Crystal & System & Method & Remark & Bader charge of the reacting N atom at the transition state [e] & Bader charge of the reacting H atom at the transition state [e] & Bader charge of the reacting Ru atom at the transition state [e] & Bader charge of the reacting C atom at the transition state [e] \\
\hline
amorphous Si3N4 with 4.3 NH2 and 4.3 NH per nm² & reaction N-H* + Ru(EtCp)2 → N-Ru(EtCp)* + EtCpH (Ru(EtCp)2 = bis(ethylcyclopentadienyl)ruthenium) at a full inhibitor layer of dichlorodimethylsilane (bound by SiMe2Cl2 + H* → SiC2H6Cl* + HCl; 2.6 per nm²), 1.16 nm² cell & r2SCAN+rVV10 & an unconfirmed saddle; one patch of a glass that a learned potential made; the slab has a lower form & -1.71 & 0.28 & 0.75 & -0.35 \\